When an added C atom (bonded to 1 H at 1.09 Å and 3 O at 1.39 to 1.42 Å; 0.6 Å into the amorphous InGaZnO4 from the interface) at C on O's site with added H (charge +4; spin moment 1 μB; 0.4 Å into the amorphous InGaZnO4 from the interface) in a stack of amorphous Al2O3 on amorphous InGaZnO4 is calculated with HSE06 ΔSCF (remark: atoms' shifts narrowly missed their lab check; one small model of the interface; the mean of any spin-split line; includes a wider rearrangement of the stack; atoms move off their sites; a lower structure may be missing), the C 1s core level to amorphous InGaZnO4 VBM energy separation (calibrated to one measured peak) is 287.18 eV.
When alpha-tungsten silicide is calculated with PBEsol + Boltzmann transport with electron-phonon scattering (remark: the same calculation in r2SCAN missed its lab check), the ρ_a(295 K), phonon-limited is 12.9 μΩ-cm, the ρ_ph along the c axis at 295 K is 8.63 μΩ-cm, the phonon-limited electrical resistivity at 295 K from the direction-averaged conductivity is 11.1 μΩ-cm and the electron mean free path at 295 K, ρλ/ρ_ph is 41.8 nm.
We ran rev-vdW-DF2 on r2SCAN+rVV10 geometries on the reaction Si-N + H2 → Si-H + H-N of one molecule with one Si-N bond in a-SiBCN containing 8 at.% H (Si28B24N54C8H10 cell) (single representative site, r(Si–N) = 1.77 Å, 4 N on the attacked Si, 1 B + 2 Si on the leaving N, angles to the bond 110°/130°) (remark: barely checked against measurements; the glass is a bond-switching model; this glass's gap and easiest reactions may be those of defects; probably about 0.2 eV too low, to judge by coupled cluster on molecules; the highest of 2 saddles; the attacked bond doesn't fully break) and found that its TS energy (relative to the isolated molecule and bare glass) is 2.79 eV and its barrier to reaction from the molecule's energetically most favourable state beside the bond is 2.98 eV.
We ran r2SCAN+rVV10//rev-vdW-DF2 on cyclo[CCCH(O)CHCHCH]* → CCHCHCHCH(C)O* on Ru(10-15) (remark: not checked against measurements) and found that its reaction energy with each species adsorbed separately is -0.45 eV.
When the ligand transfer F* + Hacac → acac* + HF, which hands acac to a top Al atom (originally bonded to 2 O and 2 F) on amorphous Al2O3 with 7.2 F per nm² (1.11 nm² cell) is calculated with transition-state theory on rev-vdW-DF2//r2SCAN+rVV10 (remark: r2SCAN+rVV10 missed its lab check on barriers; a higher saddle may lie on the way; one patch of a glass that a learned potential made; the barrier may be largely the molecule's release from another site; the surface is metastable, as it has a lower form), the log10(rate/s⁻¹) per free site, from the gas at 1 Torr and 350 °C is 1.6, the log10(k/s⁻¹) from the adsorbed state at 150 °C is -1.4, the log10(k/s⁻¹) from the adsorbed state at 250 °C is 1.2 and the log10(k/s⁻¹) from the adsorbed state at 350 °C is 3.0.
When NH3 on unpassivated IrO2(110) (molecular adsorption, coverage 0.83 nm⁻²) is calculated with r2SCAN+rVV10 (remark: the thin slab distorts), the Q_Bader(adsorbate), net is 0.27 e and the change in work function on adsorption (ΔΦ) is -0.78 eV.
We ran r2SCAN on interstitial O at the Σ5 (310)[001] symmetric tilt grain boundary in L12 Al3Sc (most stable interstitial site, one solute atom per 1.06 nm²) (remark: not checked against measurements) and found that its segregation energy from the Al3Sc lattice interior, interstitial reference site (negative = stable segregation) is -0.92 eV.
We ran ωB97M-V/C-PCM//B3LYP-D4 on the aqueous cleavage of the Si-O bond of Si(CH3)-O at a corner of the cage Si4O6, whose other corners bear H (a cluster model of a low-k organosilicate) by water (in neat water with 3 additional explicit waters, direct route without adduct formation) (remark: this method missed its lab check; the change with temperature is unreliable) and found that its log10 of the Eyring rate constant per bond (s⁻¹) in pure water at 80 °C is -2.9 and its log10 of the Eyring rate constant per bond (s⁻¹) in pure water at 160 °C is -1.7.
We ran r2SCAN on a Zn atom (bonded to 4 O at 1.90 to 2.04 Å) in a-InGaZnO4 at a low density of 5.53 g/cm³ (quenched structure 1, no defects) (remark: such values missed their lab check; a learned potential made the glass) and found that its zinc-67 quadrupolar coupling C_Q is -19.9 MHz and its η_Q is 0.66.
We ran ωB97M(2) with measured sublimation enthalpies and rev-vdW-DF2's formation energy of the solid on the reaction Ti(CH3)Cl3(g) + [AlCl3]2(g) + 7/2 H2(g) → TiAl(s) + Al(CH3)Cl2(g) + 7 HCl(g) (remark: the same calculation in ωB97M-V missed its lab check) and found that its reaction enthalpy ΔH at T = 298 K is 7.42 eV.
When the gas-phase DEA reaction HfCl(NH2) + e⁻ → Hf(NH2) + Cl⁻ is calculated with r2SCAN-D4//ωB97X-D3(BJ) (remark: not checked against measurements; the spin-orbit correction may lower a closed shell slightly too much), the thermochemical onset at 0 K is 1.74 eV.
When fcc Ir Σ9 (114)[1-10] symmetrical tilt grain boundary with Cl impurity (one impurity atom per 1.25 nm²) is calculated with RPBE (remark: only its sign in r2SCAN was checked against measurements; the parted cell's thin grains changed as it relaxed), the solute-induced change in the work of separation per solute atom in the Rice-Wang model, solute staying where cleavage leaves it (negative = embrittling) is -2.83 eV.
When the triply charged cation [Bi(H2O)8]³⁺ in water (SAPR-8, S = 0) is calculated with B3LYP-D4/C-PCM with 12 explicit outer waters, the mean Bi–O(aqua) distance is 2.542 Å, the mean number of solute–H···OH₂ hydrogen bonds to the outer waters is 15.5 and the ⟨n_HB⟩ accepted from outer-shell waters is 6.
We ran ωB97M-V/SMD//B3LYP-D4 on the intermediate that forms as the OH⁻ ion splits the Ga–As bond of an aqueous Ga(OH)2(H2O)-AsH2 cluster used to model GaAs (2 further explicit waters, etchant at 1 mol/L, hydrolysis; at this point: with the bond broken and no new group other than water on the metal) and found that its bond order (Wiberg) of the Ga–As linkage to the departing fragment is 0.05, its intrinsic atomic orbital (IAO) charge on the Ga center is 1.35 e and its IAO charge on the leaving As is -0.65 e.
When the formation of neutral [In(C3H2O4)(OH)(H2O)3] and H⁺ from the [In(C3H2O4)(H2O)4]⁺ cation in water (ligand, in any protonation state: malonate) is calculated with PBE0-D3(BJ)/SMD//B3LYP-D4 with 12 explicit outer waters (remark: the same calculation in ωB97M-V/SMD missed its lab check; the method's mean absolute error on like measurements is 2.2 log units), the pKa (25 °C) is 3.3.
When the reaction O-H* + InMe3 → O-InMe2* + CH4 (first ligand exchange) on hydroxylated monoclinic HfO2(001), with 7.6 bridging OH per nm² (slab area 1.06 nm² per cell) is calculated with r2SCAN+rVV10 (remark: charges from the smooth valence density), the Bader atomic charge on the reacting H centre at the saddle point is 0.47 e, the Bader atomic charge on the reacting In centre at the saddle point is 1.41 e and the Bader atomic charge on the reacting C centre at the saddle point is -0.39 e.
When Li2ZnGe [P63/mmc] (r2SCAN structure) is calculated with PBEsol, the ballistic conductance per unit area across the (0001) plane is 0.0745 ×10¹⁵ S/m², the ballistic conductance per unit area across the (10-10) plane is 0.208 ×10¹⁵ S/m², the ballistic conductance per unit area across the (11-20) plane is 0.207 ×10¹⁵ S/m² and the ballistic conductance per unit area across the (10-11) plane is 0.194 ×10¹⁵ S/m².
We ran r2SCAN+rVV10 on Sc-doped polar orthorhombic ZrO2 (Pca2₁) with Sc on 6.25% of cation sites and charge-compensating vacancies on 1.56% of O sites (in-plane cell vectors of the polar phase's (001) plane scaled by +2% biaxial strain, own orientation of lowest energy, one special quasi-random Zr30Sc2O63 cell) and found that its effective coordination number of Sc is 6.0, its mean bond length around Sc is 2.146 Å, its effective coordination number of Zr is 6.5, its mean bond length around Zr is 2.150 Å, its effective coordination number of O is 3.3 and its mean bond length around O is 2.150 Å.
When gaseous GeHMeCl2 (name: dichloro(methyl)germane) is calculated with binary-encounter-Bethe (BEB) theory on Hartree-Fock orbitals with an ωB97M-V threshold (remark: not checked against measurements), the total ionization cross section at an incident electron energy of 100 eV is 11.8 Å², the total ionization cross section at an incident electron energy of 200 eV is 9.10 Å², the total ionization cross section at an incident electron energy of 500 eV is 5.20 Å² and the total ionization cross section at an incident electron energy of 1000 eV is 3.11 Å².
When an ordered monolayer of the thiol C12H26S (R-SH → RS* + ½ H2, R = dodecyl) on unmodified tungsten (110) (coverage 4.72 molecules nm⁻², 1 per surface cell) is calculated with optB88-vdW on rev-vdW-DF2 geometries (remark: not checked against measurements; noisy by about 0.05 eV), the φ (uncoated substrate) is 5.07 eV.
We ran r2SCAN+rVV10 on one rhodium atom on an unsupported 1T-SnS2 monolayer with two sulfur vacancies, one on each side, at the closest possible distance (remark: not checked against measurements) and found that its penetration barrier through the sheet from the landing site is 2.23 eV.
We ran rev-vdW-DF2 on CH3CH2CH2 on Ni/Si-terminated NiSi(111) (remark: this method missed its lab check) and found that its formation energy relative to CH4(g) and H2(g) is 0.73 eV.
We ran DD-PBE0 on the N_O defect in a-In-Ga-O (In/Ga = 1/1) (O site, d(Ga–O) = 1.84, 1.85 Å and d(In–O) = 2.18 Å in the defect-free cell) (remark: a learned potential made the glass; not checked against measurements, and a related check on crystals missed; a single hole may be bound too weakly; one site in one model) and found that its effective correlation energy U_eff is 0.55 eV.
When LaRu3Si2 [P6/mmm, no. 191] (DFT-r2SCAN optimised crystal structure) is calculated with PBEsol + Boltzmann transport with a constant mean free path (remark: the same calculation in r2SCAN missed its lab check; the mean Hall coefficient's sign depends on the scattering that is assumed; so anisotropic that a polycrystal's value can lie far from the mean), the normal Hall coefficient at 295 K (low field along a, negative for n-type conduction) is 1.23 ×10⁻¹⁰ m³/C, the ordinary Hall resistivity per unit field ρ_H/B at 295 K for weak B along c (negative for electron-like conduction) is -11.9 ×10⁻¹⁰ m³/C and the direction-averaged ordinary low-field Hall coefficient R_H at 295 K (negative for electrons) is -3.15 ×10⁻¹⁰ m³/C.